| Compound | Symmetry | Theory | N(E_F) [per eV per atom] |
|---|---|---|---|
| Sc2AgAl3 | P-6m2 | r2SCAN | 0.59 |
| Sc4IrAu2 | R-3m, #166 | r2SCAN | 0.81 |
| La8PtSn2 | C2/m | r2SCAN | 0.92 |
| Y3Ni4Cu2 | C2/m, #12 | r2SCAN | 0.57 |
| Sc4PtGa12 | Im-3m, #229 | r2SCAN | 0.19 |
| BaSi6 | Im-3m, #229 | r2SCAN | 0.28 |
| SrPd2Ag2Al | Cmmm, #65 | r2SCAN | 0.41 |
| Sc2Pt2Zn | Immm, #71 | r2SCAN | 0.68 |
| TaRhIrPd | Pmmm | r2SCAN | 0.75 |
| Pt12Ga3Ge | P4/mmm, #123 | r2SCAN | 0.53 |
| La4IrPSe2 | P2/m, #10 | r2SCAN+rVV10 | 0.77 |
| La4RhPd2 | Cm | r2SCAN | 0.74 |
| Ba4Y2Cu7O15 | Cmmm | r2SCAN | 0.18 |
| Sr2ZnIn2 | C2/m, #12 | r2SCAN | 0.69 |
| Cu3Te4 | C2/m, #12 | r2SCAN+rVV10 | 0.42 |
| MgHf5Ir6 | Immm, #71 | r2SCAN | 0.49 |